Simulation summary

At the r2SCAN level, orthorhombic Ag3Sn (+2% isotropic strain within the (001) plane) shows a longest distance from Ag to its first shell of neighbours of 3.071 Å and a strain normal to the (001) plane of -2.235 %.